* B1 sodium hydride: PET-OMAD-S (machine-learned potential) polycrystalline shear modulus in the Voigt-Reuss-Hill approximation 18.23 GPa, E_VRH 42.98 GPa, C11 45.46 GPa, C12 10.76 GPa, C44 18.84 GPa
* Ga4ZnNi (C2/m): PET-OMat-S (machine-learned potential) polycrystalline shear modulus in the Voigt-Reuss-Hill approximation 24.16 GPa, E_VRH 65.06 GPa, VRH Poisson's ratio 0.347, longitudinal wave speed c_L in a polycrystal 3.968 km s⁻¹, aggregate shear-wave velocity V_S 1.923 km s⁻¹, Debye temperature from elastic constants 249.9 K
* NiCoSe4 (P2/m): PET-OMat-S (machine-learned potential) polycrystalline shear modulus in the Voigt-Reuss-Hill approximation 38.57 GPa, E_VRH 101.9 GPa
* zircon-type ScAsO4 (I41/amd): PBE polycrystalline shear modulus in the Voigt-Reuss-Hill approximation 67.15 GPa, E_VRH 173.8 GPa, C11 225.7 GPa, C12 52.16 GPa, C13 106.6 GPa, C33 334.7 GPa
* ordered Sn0.5Si0.375Ge0.125 (Cm): PET-OMat-S (machine-learned potential) polycrystalline shear modulus in the Voigt-Reuss-Hill approximation 32.38 GPa, E_VRH 80.00 GPa, highest Γ-point phonon frequency of the simulation cell 406.7 cm⁻¹, mixing enthalpy with respect to Imm2 SnGe and Imm2 SnSi 2.855 meV atom⁻¹, VRH Poisson's ratio 0.235, empirically estimated Vickers hardness 4.889 GPa
* VW2Si3Ge3 (Cm): MACE-MPA-0 (machine-learned potential) polycrystalline shear modulus in the Voigt-Reuss-Hill approximation 139.2 GPa, E_VRH 331.9 GPa, highest Γ-point phonon frequency of the simulation cell 304.0 cm⁻¹, mixing enthalpy with respect to C2/m VW2Si6 and C2/m VW2Ge6 20.84 meV atom⁻¹, VRH Poisson's ratio 0.192, longitudinal wave speed c_L in a polycrystal 6.235 km s⁻¹
* rock-salt ScN (Fm-3m): MACE-MPA-0 (machine-learned potential) polycrystalline shear modulus in the Voigt-Reuss-Hill approximation 164.4 GPa, E_VRH 383.9 GPa, C11 387.9 GPa, C12 94.85 GPa, C44 177.5 GPa, VRH Poisson's ratio 0.168
* CdZnPbO4 (Pmma): PBE (remark: doubtful) polycrystalline shear modulus in the Voigt-Reuss-Hill approximation 39.32 GPa, E_VRH 105.9 GPa, VRH Poisson's ratio 0.347, longitudinal wave speed c_L in a polycrystal 4.716 km s⁻¹, aggregate shear-wave velocity V_S 2.284 km s⁻¹, Debye temperature from elastic constants 316.1 K
* Nb2TaSb (Ama2): MACE-MPA-0 (machine-learned potential) polycrystalline shear modulus in the Voigt-Reuss-Hill approximation 88.86 GPa, E_VRH 234.2 GPa, highest Γ-point phonon frequency of the simulation cell 207.8 cm⁻¹, mixing enthalpy with respect to Pm-3n Nb3Sb and Pm-3n Ta3Sb 0.513 meV atom⁻¹, VRH Poisson's ratio 0.318, longitudinal wave speed c_L in a polycrystal 5.538 km s⁻¹
* SnCuP2 (I-42d): PET-OMAD-S (machine-learned potential) polycrystalline shear modulus in the Voigt-Reuss-Hill approximation 12.06 GPa, E_VRH 34.43 GPa, C11 84.01 GPa, C12 78.37 GPa, C13 73.45 GPa, C33 97.06 GPa
* SnCdSrH2 (P3m1): r2SCAN (remark: doubtful) polycrystalline shear modulus in the Voigt-Reuss-Hill approximation 24.49 GPa, E_VRH 60.68 GPa, C11 86.77 GPa, C12 35.52 GPa, C13 19.54 GPa, C33 47.76 GPa
* Nb2Ta2Sr3Ba2O15 (P3m1): SevenNet-l3i5+D3(BJ) (machine-learned potential) polycrystalline shear modulus in the Voigt-Reuss-Hill approximation 28.32 GPa, E_VRH 78.88 GPa, highest Γ-point phonon frequency of the simulation cell 847.9 cm⁻¹